Task: estimate the AM05 result for tantalum monoxide in P4/nmm, No. 129 (-1.2% [001] uniaxial strain).
Answer: density of states within about 0.2 eV of the Fermi level 0.571 states/eV per atom, mean Fermi velocity 4.538 10⁵ m/s, energy relative to the unstrained cell 1.608 meV/atom and uniaxial stress, positive in tension -4.252 GPa

Task: estimate the r²SCAN result for Si$_5$Se$_7$ in C2/m, No. 12 (remark: doubtful: it relaxed to a cell whose proportions differ from the given one's by over 8%).
Answer: density of states within about 0.4 eV of the Fermi level 0.202 states/eV per atom, shear modulus (Hill average) 17.39 GPa, Young's modulus (Hill average) 41.67 GPa, Poisson's ratio (Hill average) 0.198, longitudinal speed of sound in a polycrystal 3.349 km/s and transverse speed of sound in a polycrystal 2.054 km/s